Calculations on the (100) face of rutile-type RuO$_{2}$ (4.5 Å film) with DFT (PBEsol) yield an average nearest-neighbor distance ⟨d$_{NN}$⟩ of 1.888 Å, a film thickness t from the outermost nuclear positions of 3.967 Å and a smallest interatomic separation of 1.885 Å.